Relaxed structures from a DFT study of these cases:
- Mg on Ga's site with added H near the interface of amorphous HfO2 on amorphous InGaZnO4
- Mg on Ga's site near the interface of amorphous HfO2 on amorphous InGaZnO4

They can include metastable forms and reference structures, such as a clean host or a free molecule. Learned potentials proposed many of the starting structures, and made any amorphous part.

A periodic cell (Ga19Hf40In20MgO160Zn20, charge +1), relaxed in r2SCAN:
260
Lattice="11 0 0 0 11 0 0 0 26.3517" pbc="T T T"
O 7.92 0.995 0.06
O 6.096 8.347 0.096
In 1.767 9.266 0.251
O 4.444 5.657 0.428
O 5.229 0.045 0.474
Ga 0.902 4.302 0.729
O 3.486 8.218 0.67
In 9.567 2.121 0.886
O 10.397 5.545 0.867
Zn 5.271 1.986 0.999
O 0.253 7.91 1.131
O 7.657 9.731 1.531
Zn 7.02 7.452 1.58
O 7.222 5.381 1.68
In 4.893 9.52 1.822
In 1.917 1.008 1.897
In 9.733 9.523 1.855
O 0.785 10.252 1.858
O 0.805 2.818 2.006
O 1.881 5.34 1.992
Zn 7.297 0.547 2.064
O 3.692 2.125 2.195
Ga 9.037 5.469 2.229
In 3.682 6.556 2.184
O 8.822 7.413 2.298
O 6.654 2.376 2.361
Ga 0.706 6.748 2.502
O 9.293 0.819 2.636
O 9.269 3.624 2.645
O 5.402 7.696 2.772
O 3.248 10.407 2.818
Zn 2.988 3.739 2.918
Zn 6.222 4.172 2.887
O 2.046 7.794 3.16
O 5.882 10.812 3.417
O 4.549 4.865 3.478
O 10.499 5.896 3.641
Ga 1.678 9.588 3.587
Zn 4.266 0.897 3.695
Zn 8.181 2.405 3.818
In 0.143 3.817 3.805
O 10.357 9.256 3.923
O 1.272 0.576 4.091
O 7.713 5.944 4.531
In 9.151 7.576 4.51
In 10.225 0.346 4.567
O 2.038 3.984 4.608
In 5.841 7.111 4.725
Ga 6.851 10.334 4.876
O 6.828 3.242 5.008
O 3.747 6.805 5.016
O 7.306 8.605 5.01
O 8.19 0.646 5.21
O 10.252 2.579 5.195
O 3.777 1.706 5.369
O 2.121 9.417 5.465
In 3.692 4.778 5.579
Ga 7.315 4.769 5.895
Zn 5.476 2.152 5.981
In 2.058 0.614 6.087
Ga 3.062 8.002 6.178
O 5.684 5.547 6.33
O 6.011 0.076 6.376
O 9.964 7.495 6.455
O 10.983 10.711 6.461
Zn 0.449 8.767 6.719
O 4.776 8.505 6.816
Ga 10.675 3.003 6.94
Ga 7.763 0.986 7.048
O 0.127 4.723 7.362
O 8.384 4.864 7.396
O 1.846 7.363 7.383
Ga 9.822 6.057 7.54
O 1.044 1.888 7.628
O 3.339 4.353 7.614
Ga 4.895 10.175 7.552
O 6.49 2.299 7.654
Zn 5.62 6.95 7.697
O 9.202 2.149 7.753
O 3.18 10.827 7.754
Zn 1.788 5.538 8.043
O 8.436 10.592 8.045
In 10.416 0.322 8.382
O 7.239 7.266 8.657
O 0.694 9.538 8.788
In 7.832 3.441 8.932
Zn 5.484 1.531 9.231
Zn 2.055 2.229 9.207
O 4.546 6.429 9.216
O 5.699 10.583 9.167
Ga 4.239 4.539 9.279
O 10.335 6.594 9.279
In 7.642 9.169 9.256
Ga 2.424 10.051 9.295
O 3.994 2.653 9.779
O 6.125 4.492 9.989
O 2.429 5.399 10.034
Ga 0.005 8.265 9.96
O 3.646 8.898 9.965
O 10.185 0.929 10.299
O 7.036 1.921 10.316
O 2.286 0.496 10.401
Ga 3.171 7.159 10.459
O 9.402 8.977 10.456
O 9.008 3.938 10.608
In 6.33 6.632 10.553
Ga 9.625 5.677 10.732
O 1.376 2.824 10.938
Mg 5.071 9.837 10.924
O 1.428 7.878 11.052
O 6.636 8.705 11.071
In 8.449 0.791 11.333
Ga 1.662 4.521 11.543
Zn 0.653 0.618 11.581
O 8.197 6.418 11.587
Zn 6.759 3.472 11.667
In 3.274 1.984 11.777
O 4.501 6.858 11.833
O 0.001 5.284 11.894
O 3.354 4.073 12.292
In 8.707 8.434 12.39
O 4.354 10.95 12.511
In 9.802 3.368 12.582
O 0.266 9.97 12.553
O 7.838 2.242 12.816
O 5.821 10.772 12.831
Ga 1.076 8.372 12.932
O 8.286 10.478 12.88
O 10.572 1.546 13.038
Ga 4.387 5.418 12.953
O 6.131 4.645 13.12
O 2.265 1.169 13.367
O 2.059 6.735 13.431
O 10.43 7.542 13.374
O 0.833 3.907 13.731
Zn 7.614 5.95 13.729
Zn 5.973 8.958 13.675
O 7.387 7.805 13.847
Zn 10.053 10.774 13.861
O 9.202 4.815 13.961
Hf 0.212 5.821 14.168
Zn 3.096 10.595 14.188
Hf 6.993 1.117 14.418
Hf 1.028 2.132 14.622
O 1.985 8.985 14.608
O 5.137 2.166 14.676
O 4.338 5.618 14.787
O 4.755 8.528 15.106
Hf 3.098 7.247 15.22
O 8.52 0.141 15.314
Hf 5.721 4.067 15.299
O 0.35 0.254 15.494
O 7.485 2.839 15.48
O 10.229 2.615 15.638
O 1.653 5.865 15.749
O 5.885 10.962 15.786
O 7.12 5.426 15.909
O 10.166 5.97 15.95
O 2.365 2.617 16.021
Hf 9.024 4.255 16.067
O 3.128 10.933 16.103
Hf 4.465 1.393 16.544
Hf 9.683 0.951 16.634
Hf 1.352 9.81 16.736
Hf 5.857 9.123 16.792
O 7.581 8.209 16.902
O 4.881 3.564 16.992
O 2.48 7.975 17.083
O 10.851 8.257 17.105
Hf 0.623 6.386 17.399
O 0.084 4.188 17.505
O 5.115 7.426 17.703
Hf 1.945 3.371 17.813
O 8.474 4.645 17.916
Hf 6.943 6.204 17.91
O 10.57 10.606 17.856
O 5.868 1.37 18.06
Hf 9.139 8.788 18.148
O 9.284 1.978 18.302
O 3.448 2.067 18.406
O 2.249 10.253 18.417
O 8.089 10.502 18.483
O 2.212 5.277 18.582
O 5.154 9.855 18.592
O 0.986 2.064 18.953
Hf 3.57 8.454 18.992
Hf 5.297 3.133 19.099
O 5.937 5.053 19.105
O 8.218 7.2 19.141
Hf 9.965 3.746 19.208
O 10.631 6.051 19.257
Hf 9.735 0.435 19.701
O 1.66 7.802 19.687
Hf 6.35 0.232 19.776
Hf 2.588 0.762 19.803
O 10.012 9.009 19.981
O 6.898 2.43 20.176
Hf 1.417 5.83 20.392
O 4.629 1.206 20.46
O 8.698 4.706 20.451
O 4.274 7.424 20.572
O 3.08 9.853 20.642
O 0.572 0.151 20.699
O 0.488 4.075 20.733
O 9.722 2.224 20.775
O 4.296 3.829 20.762
O 8.161 0.114 20.932
Hf 9.282 6.586 20.867
Hf 0.798 9.104 21.084
O 2.349 2.006 21.46
O 6.037 9.843 21.466
Hf 7.648 3.492 21.706
Hf 4.62 5.676 21.683
O 0.155 7.008 21.734
O 7.982 7.757 21.841
Hf 0.441 2.274 21.864
O 2.531 5.884 22.048
O 6.542 5.196 22.106
Hf 4.209 2.302 22.33
Hf 4.226 9.205 22.279
Hf 7.958 9.704 22.394
O 2.114 8.646 22.62
O 10.13 9.5 22.589
O 8.951 5.505 22.82
O 4.069 0.182 22.86
O 6.234 2.425 22.888
O 5.096 7.331 23.081
O 4.174 4.257 23.225
O 8.781 2.822 23.274
O 0.628 0.803 23.455
O 0.463 3.388 23.533
Hf 7.281 6.65 23.515
Hf 1.544 6.94 23.498
O 8.55 0.046 24.019
O 7.288 8.686 24.099
O 3.329 2.088 24.323
Hf 9.721 4.368 24.36
Hf 10.444 10.389 24.384
O 4.013 9.222 24.517
O 6.161 0.264 24.565
Hf 7.365 1.942 24.573
O 0.099 5.988 24.595
O 2.972 6.312 24.728
O 5.927 5.769 24.839
Hf 4.166 0.202 24.89
O 0.643 8.584 24.904
Hf 1.243 2.023 25
Hf 4.035 4.286 25.2
O 8.519 6.291 25.219
Hf 4.628 7.368 25.307
O 8.274 3.55 25.627
O 5.608 3.026 25.742
Hf 7.308 9.97 25.778
O 10.841 0.762 25.936
O 10.785 3.291 25.929
Hf 10.169 7.226 25.88
O 9.333 9.204 25.914
O 2.294 3.651 26.028
O 2.418 0.336 26.117
Zn 6.879 4.782 26.231

A periodic cell (Ga19Hf40In20MgO160Zn20, charge -1), relaxed in r2SCAN:
260
Lattice="11 0 0 0 11 0 0 0 26.3517" pbc="T T T"
O 7.851 1.061 0.066
O 6.04 8.401 0.111
In 1.721 9.319 0.227
O 4.373 5.71 0.435
O 5.176 0.087 0.455
Ga 0.853 4.35 0.71
O 3.431 8.27 0.668
In 9.514 2.171 0.895
O 10.357 5.598 0.878
Zn 5.243 2.025 1.004
O 0.208 7.964 1.118
O 7.608 9.789 1.537
Zn 6.973 7.505 1.593
O 7.166 5.426 1.713
In 4.841 9.572 1.818
O 0.74 10.298 1.837
In 1.868 1.051 1.902
In 9.685 9.581 1.854
O 0.742 2.854 1.975
O 1.838 5.381 1.965
Zn 7.271 0.605 2.094
O 3.65 2.158 2.18
Ga 8.986 5.515 2.234
In 3.641 6.61 2.208
O 8.781 7.463 2.295
O 6.617 2.421 2.374
Ga 0.651 6.777 2.472
O 9.267 0.839 2.632
O 9.211 3.661 2.646
O 5.363 7.756 2.784
O 3.193 10.457 2.813
Zn 2.942 3.783 2.865
Zn 6.208 4.207 2.965
O 1.983 7.833 3.129
O 5.829 10.861 3.401
O 4.496 4.888 3.453
O 10.454 5.933 3.63
Ga 1.611 9.626 3.566
Zn 4.218 0.948 3.709
In 0.092 3.845 3.79
Zn 8.149 2.461 3.892
O 10.334 9.292 3.912
O 1.21 0.632 4.085
O 1.987 4.014 4.547
O 7.677 5.991 4.549
In 9.125 7.61 4.512
In 10.179 0.368 4.601
In 5.807 7.203 4.758
O 3.693 6.858 4.931
Ga 6.809 10.392 4.858
O 6.742 3.32 5.02
O 7.299 8.672 4.977
O 8.146 0.699 5.212
O 10.159 2.625 5.172
O 3.734 1.74 5.383
O 2.077 9.46 5.414
In 3.641 4.838 5.512
Ga 7.259 4.83 5.934
In 2.015 0.617 6.086
Zn 5.41 2.174 6.089
Ga 3.01 8.043 6.115
O 5.96 0.095 6.346
O 5.647 5.66 6.332
O 9.911 7.516 6.461
O 10.941 10.733 6.494
O 4.754 8.519 6.725
Zn 0.384 8.804 6.773
Ga 10.621 3.019 6.924
Ga 7.724 0.963 7.091
O 0.102 4.742 7.302
O 1.806 7.422 7.335
O 8.339 4.902 7.429
O 3.256 4.481 7.497
Ga 9.807 6.061 7.532
Ga 4.857 10.181 7.533
O 0.978 1.897 7.584
O 6.495 2.272 7.68
Zn 5.526 7.026 7.743
O 3.112 10.749 7.708
O 9.203 2.129 7.762
O 8.459 10.536 7.998
Zn 1.73 5.61 8.064
In 10.375 0.355 8.477
O 7.093 7.347 8.822
O 0.628 9.525 8.811
In 7.848 3.408 8.989
Zn 2.009 2.215 9.129
O 5.71 10.537 9.088
Ga 4.186 4.476 9.157
O 4.523 6.362 9.222
O 10.348 6.61 9.258
In 7.595 9.242 9.319
Ga 2.408 9.966 9.277
O 3.887 2.641 9.449
Zn 5.535 1.503 9.451
O 6.061 4.333 9.829
O 3.721 8.88 9.892
O 2.361 5.438 10.006
Ga 10.993 8.257 10.022
O 2.177 0.441 10.319
O 7.294 1.873 10.285
O 10.013 0.805 10.47
O 9.234 3.928 10.481
In 6.353 6.295 10.505
Ga 3.221 7.167 10.46
O 9.394 8.891 10.589
Ga 9.704 5.676 10.737
O 1.326 2.769 10.894
O 1.478 7.922 11.055
Mg 5.003 10.11 11.084
O 6.945 9.577 11.269
In 8.186 0.379 11.427
O 5.167 1.14 11.527
Ga 1.679 4.456 11.534
O 8.191 6.358 11.535
Zn 0.612 0.566 11.558
In 3.293 1.917 11.574
O 4.66 6.768 11.808
Zn 6.337 2.746 11.919
O 0.071 5.332 11.886
O 3.485 4.026 11.988
In 9.679 3.092 12.377
In 8.624 8.425 12.546
O 0.438 9.99 12.661
Ga 4.473 5.249 12.842
O 4.257 9.51 12.773
Ga 1.116 8.332 12.947
O 7.873 1.983 12.956
O 6.135 4.385 13.048
O 10.803 1.592 13.21
O 10.434 7.498 13.346
O 8.45 10.457 13.299
O 2.673 1.056 13.358
O 2.066 6.723 13.449
Zn 5.5 8.314 13.422
O 1.279 3.958 13.537
Zn 7.722 5.68 13.554
O 7.154 7.526 13.671
O 9.422 4.558 13.889
Zn 10.332 10.725 14.034
Hf 0.258 5.71 14.054
Zn 3.3 10.341 14.146
Hf 1.442 2.187 14.421
O 4.275 5.512 14.667
Hf 7.551 0.887 14.763
O 1.874 8.841 14.797
O 5.722 2.241 15.116
Hf 3.011 7.13 15.279
O 4.748 8.179 15.314
Hf 5.664 4.217 15.375
O 7.365 5.138 15.525
O 0.719 0.328 15.562
O 8.554 2.357 15.745
O 9.039 10.866 15.671
O 2.934 2.644 15.832
O 1.676 5.634 15.834
O 10.224 6.019 15.84
O 6.123 10.816 15.767
O 0.173 2.849 15.917
Hf 9.19 4.297 16.133
O 3.404 10.711 16.07
Hf 4.53 1.274 16.518
Hf 10.127 1.208 16.685
Hf 1.333 9.723 16.706
Hf 5.811 9.043 16.776
O 7.511 8.095 16.916
O 10.8 8.277 17.123
O 2.408 7.84 17.165
O 5.421 4.32 17.328
Hf 1.776 3.386 17.427
Hf 0.584 6.414 17.406
O 10.867 4.356 17.642
O 8.296 4.682 17.899
O 5.072 7.413 17.93
O 10.484 10.611 17.94
O 5.834 1.481 18.054
Hf 9.041 8.816 18.122
Hf 6.72 6.136 18.181
O 3.459 2.322 18.273
O 2.276 10.265 18.35
O 9.309 2.02 18.359
O 1.015 1.928 18.513
O 2.098 5.17 18.546
O 5.099 9.92 18.558
O 7.944 10.432 18.631
Hf 3.525 8.512 19.018
Hf 5.205 3.239 19.145
O 8.095 7.235 19.188
Hf 9.789 3.848 19.292
O 10.573 6.14 19.304
Hf 9.607 0.471 19.689
Hf 2.526 0.861 19.658
O 5.81 5.323 19.714
O 1.648 7.797 19.71
Hf 6.275 0.255 19.765
O 9.955 8.875 20.003
O 6.821 2.539 20.17
O 4.53 1.282 20.375
Hf 1.367 5.786 20.355
O 8.582 4.841 20.511
O 0.467 0.209 20.621
O 2.953 9.95 20.631
O 0.417 4.036 20.682
O 4.239 7.613 20.675
O 9.631 2.277 20.808
O 4.146 3.841 20.784
Hf 9.246 6.756 20.884
O 8.062 0.212 20.985
Hf 0.771 9.144 21.045
O 2.242 2.018 21.362
O 5.954 9.922 21.462
Hf 4.656 5.726 21.593
Hf 7.554 3.551 21.74
O 0.144 7.027 21.758
Hf 0.355 2.268 21.874
O 7.877 7.838 21.872
O 2.527 5.931 21.98
Hf 4.106 2.341 22.306
O 6.495 5.202 22.287
Hf 4.15 9.229 22.256
Hf 7.862 9.788 22.419
O 2.052 8.692 22.613
O 10.044 9.564 22.574
O 4 0.234 22.838
O 6.146 2.437 22.869
O 8.937 5.627 22.857
O 5.068 7.386 23.099
O 4.131 4.295 23.207
O 8.69 2.9 23.297
O 0.581 0.829 23.449
Hf 1.51 6.957 23.443
O 0.389 3.419 23.518
Hf 7.236 6.716 23.557
O 8.491 0.114 24.035
O 7.231 8.759 24.134
O 3.239 2.131 24.288
Hf 9.657 4.44 24.367
Hf 10.378 10.426 24.377
O 3.942 9.273 24.511
O 6.099 0.313 24.554
Hf 7.277 2.01 24.588
O 0.079 6.03 24.608
O 2.936 6.339 24.701
Hf 4.102 0.252 24.862
O 5.88 5.835 24.887
O 0.588 8.639 24.887
Hf 1.178 2.07 24.997
Hf 3.979 4.351 25.172
O 8.476 6.347 25.259
Hf 4.569 7.419 25.311
O 8.209 3.617 25.643
O 5.546 3.061 25.726
Hf 7.244 10.035 25.795
O 10.773 0.814 25.922
O 10.722 3.345 25.921
Hf 10.137 7.284 25.873
O 9.281 9.259 25.918
O 2.238 3.696 26.003
O 2.361 0.393 26.103
Zn 6.811 4.832 26.27

A periodic cell (Ga19Hf40In20MgO160Zn20, charge +1), relaxed in HSE06:
260
Lattice="11 0 0 0 11 0 0 0 26.3517" pbc="T T T"
O 7.9 1.064 0.058
O 6.058 8.416 0.108
In 1.72 9.322 0.24
O 4.382 5.72 0.411
O 5.194 0.09 0.479
O 3.434 8.278 0.648
Ga 0.875 4.32 0.722
In 9.572 2.12 0.893
O 10.408 5.604 0.87
Zn 5.222 2.028 0.991
O 0.201 7.964 1.126
O 7.683 9.78 1.51
Zn 6.972 7.472 1.574
O 7.199 5.412 1.657
In 4.849 9.551 1.798
In 1.893 1.028 1.903
In 9.71 9.501 1.868
O 0.745 10.286 1.867
O 0.772 2.829 1.999
O 1.853 5.353 1.991
Zn 7.265 0.586 2.052
O 3.647 2.147 2.211
Ga 9.016 5.499 2.196
In 3.634 6.598 2.155
O 8.771 7.426 2.323
O 6.59 2.411 2.376
Ga 0.659 6.757 2.469
O 9.254 3.67 2.622
O 9.238 0.909 2.685
O 5.343 7.728 2.769
O 3.217 10.428 2.815
Zn 2.967 3.78 2.92
Zn 6.184 4.22 2.851
O 2 7.811 3.119
O 5.866 10.822 3.401
O 4.525 4.901 3.482
O 10.472 5.914 3.632
Ga 1.661 9.602 3.572
Zn 4.246 0.914 3.692
Zn 8.157 2.448 3.785
In 0.111 3.837 3.798
O 10.266 9.27 3.933
O 1.232 0.566 4.108
O 7.646 5.939 4.548
In 9.085 7.567 4.516
In 10.194 0.348 4.582
O 2.006 3.988 4.611
In 5.772 7.092 4.713
Ga 6.83 10.318 4.852
O 3.68 6.793 5.013
O 7.236 8.581 5
O 6.84 3.211 5.056
O 8.182 0.585 5.25
O 10.25 2.603 5.205
O 3.758 1.667 5.4
O 2.053 9.393 5.449
In 3.634 4.791 5.595
Ga 7.264 4.766 5.913
Zn 5.48 2.111 5.983
In 2.017 0.593 6.085
Ga 2.988 7.985 6.168
O 5.627 5.54 6.332
O 5.983 0.042 6.353
O 9.9 7.463 6.461
O 10.945 10.717 6.497
Zn 0.367 8.759 6.723
O 4.713 8.446 6.802
Ga 10.658 2.999 6.954
Ga 7.766 0.94 7.058
O 0.078 4.712 7.438
O 8.329 4.852 7.423
O 1.786 7.364 7.393
Ga 4.849 10.128 7.481
O 1.017 1.871 7.642
O 3.305 4.408 7.642
Ga 9.771 6.043 7.573
O 6.503 2.234 7.672
Zn 5.521 6.909 7.739
O 3.125 10.742 7.717
O 9.197 2.129 7.775
Zn 1.748 5.545 8.099
O 8.418 10.591 8.132
In 10.386 0.34 8.432
O 7.166 7.261 8.673
O 0.584 9.515 8.832
In 7.805 3.404 8.947
O 5.684 10.478 9.085
Zn 5.517 1.431 9.219
Zn 2.074 2.155 9.197
Ga 2.352 9.954 9.239
Ga 4.207 4.479 9.327
O 4.54 6.359 9.326
O 10.248 6.613 9.323
In 7.6 9.135 9.278
O 4.003 2.573 9.671
O 3.562 8.779 9.878
O 6.121 4.438 10.021
Ga 10.913 8.269 10.039
O 2.4 5.343 10.136
O 2.289 0.388 10.358
O 10.115 0.914 10.385
O 7.013 1.885 10.356
Ga 3.119 7.096 10.523
O 8.978 3.903 10.615
In 6.359 6.563 10.552
O 9.31 8.985 10.567
Ga 9.624 5.633 10.772
Mg 4.976 9.741 10.776
O 1.455 2.681 10.981
O 1.367 7.861 11.088
O 6.564 8.667 11.101
In 8.349 0.703 11.359
Zn 0.677 0.634 11.562
O 8.195 6.382 11.619
In 3.438 1.812 11.66
Zn 6.763 3.406 11.722
Ga 1.713 4.354 11.673
O 10.986 5.141 11.897
O 4.509 6.883 11.947
O 5.046 0.3 12.056
O 3.555 3.946 12.14
In 9.812 3.264 12.528
In 8.598 8.444 12.495
O 0.271 9.973 12.554
O 4.498 10.087 12.714
O 7.91 2.201 12.878
Ga 4.451 5.31 12.909
Ga 1.013 8.345 12.955
O 8.144 10.523 12.988
O 10.762 1.595 13.184
O 6.178 4.613 13.151
O 10.382 7.478 13.348
Zn 5.582 8.397 13.286
O 2.598 1.041 13.357
O 2.001 6.733 13.463
O 1.208 3.945 13.599
Zn 7.754 5.866 13.757
O 7.238 7.703 13.815
Zn 10.225 10.751 13.921
O 9.376 4.645 14.014
Hf 0.23 5.744 14.143
Zn 3.222 10.384 14.242
Hf 1.391 2.148 14.498
Hf 7.395 1.004 14.616
O 4.256 5.567 14.738
O 1.876 8.929 14.679
O 5.634 2.3 15.048
O 4.662 8.384 15.049
Hf 2.997 7.188 15.252
Hf 5.671 4.273 15.393
O 8.933 10.921 15.38
O 0.645 0.349 15.519
O 8.394 2.393 15.707
O 7.331 5.261 15.702
O 6.069 10.882 15.703
O 1.638 5.718 15.815
O 2.842 2.639 15.862
O 0.033 2.826 15.913
O 10.196 6.038 15.916
O 3.354 10.774 16.128
Hf 9.189 4.291 16.207
Hf 4.528 1.317 16.538
Hf 9.967 1.179 16.566
Hf 5.784 9.054 16.678
Hf 1.279 9.776 16.738
O 7.482 8.13 16.907
O 2.388 7.923 17.095
O 10.792 8.288 17.123
O 5.372 4.253 17.312
Hf 0.594 6.441 17.442
Hf 1.77 3.377 17.507
O 10.889 4.361 17.644
O 5.031 7.397 17.718
O 10.478 10.633 17.808
O 5.849 1.478 18.041
O 8.303 4.645 17.958
Hf 6.747 6.128 18.101
Hf 9.023 8.792 18.122
O 9.336 2.011 18.293
O 3.474 2.304 18.27
O 2.22 10.278 18.371
O 2.106 5.179 18.541
O 5.128 9.895 18.475
O 7.984 10.455 18.567
O 1.035 2.008 18.674
Hf 3.539 8.524 18.985
Hf 5.232 3.229 19.154
O 8.112 7.207 19.159
Hf 9.838 3.798 19.305
O 10.584 6.139 19.31
Hf 9.668 0.442 19.643
O 5.825 5.322 19.641
Hf 6.317 0.252 19.74
Hf 2.562 0.862 19.69
O 1.659 7.786 19.657
O 9.974 8.968 19.953
O 6.847 2.518 20.17
O 4.564 1.279 20.364
Hf 1.379 5.79 20.367
O 8.63 4.79 20.522
O 0.519 0.184 20.612
O 4.274 7.598 20.599
O 3.019 9.932 20.592
O 0.43 4.051 20.718
O 9.705 2.221 20.75
O 4.188 3.839 20.785
O 8.11 0.186 20.928
Hf 9.252 6.697 20.885
Hf 0.788 9.134 21.018
O 2.28 2.009 21.387
O 5.995 9.922 21.419
Hf 4.676 5.736 21.568
Hf 7.545 3.554 21.739
O 0.161 7.038 21.727
O 7.918 7.832 21.85
Hf 0.388 2.248 21.87
O 2.556 5.951 21.966
Hf 4.191 9.235 22.23
Hf 4.139 2.341 22.316
O 6.512 5.221 22.253
Hf 7.907 9.781 22.384
O 2.081 8.699 22.574
O 10.076 9.557 22.561
O 4.05 0.229 22.835
O 8.949 5.624 22.842
O 6.174 2.439 22.884
O 5.084 7.392 23.054
O 8.731 2.886 23.24
O 4.148 4.29 23.198
O 0.605 0.822 23.447
Hf 1.543 6.976 23.433
O 0.413 3.394 23.523
Hf 7.258 6.724 23.54
O 8.517 0.108 24.015
O 7.249 8.764 24.101
O 3.264 2.113 24.294
Hf 9.695 4.421 24.331
Hf 10.408 10.413 24.363
O 3.977 9.269 24.483
O 6.128 0.316 24.581
Hf 7.331 1.992 24.566
O 0.105 6.026 24.567
O 2.962 6.352 24.684
Hf 4.134 0.237 24.862
O 5.899 5.862 24.865
O 0.633 8.632 24.885
Hf 1.206 2.062 24.993
Hf 3.989 4.357 25.159
O 8.511 6.359 25.236
Hf 4.588 7.431 25.289
O 8.227 3.618 25.564
O 5.552 3.09 25.741
Hf 10.174 7.27 25.842
Hf 7.295 10.022 25.775
O 10.813 0.791 25.919
O 10.734 3.326 25.932
O 9.316 9.236 25.876
O 2.252 3.691 25.998
O 2.39 0.372 26.12
Zn 6.834 4.811 26.211
